DFT results

| compound | space group | case | method | remark | result |
|---|---|---|---|---|---|
| BaZrGeO5 | C2/c | neutral Ba vacancy defect (VBa), pure-element reservoirs, 32-atom supercell | PBEsol | - | energy of formation 9.70 eV |
| Sc4BBi2 | I4/mmm | (001) surface, 22.4 Å film | HISS+SOC | - | work function 2.71 eV |
| (001) RhAsP surface | P2_1/c | 11.0 Å thick film | PBEsol | - | work function 4.90 eV |
| intermetallic Mg7Sc | I4/mmm | neutral Sc vacancy defect (VSc), periodic cell with 72 atoms | vdW-DF2 | - | DOS within ~0.4 eV of EF 0.577 states/eV per atom |
| Sn3SiSe6O2 | C222 | - | HSE06 | doubtful: it includes the strain energy of another functional's geometry | excess enthalpy over a mechanical mixture of C222 Sn3SiO8 and C222 Sn3SiSe8 134.8 meV atom⁻¹ |
| MgP2H10O10 | P-1 | N at the P position (NP), 1 in every 4 substituted | r2SCAN+D3(BJ) | doubtful: the cell isn't fully relaxed | theoretical maximum gap around the Fermi energy 5.829 eV; theoretical energy separation between the highest filled and lowest empty states 5.829 eV |
| intermetallic RhPtAg | P4/nmm | Ni at the Pt position (NiPt), x_Ni = 25% | MN15-L | - | DOS within ~0.4 eV of EF 0.934 states/eV per atom |
| intermetallic Mg3La4 | P2/m | neutral La on the Mg site (LaMg), periodic cell with 28 atoms | PBEsol | - | DOS within ~0.4 eV of EF 1.367 states/eV per atom |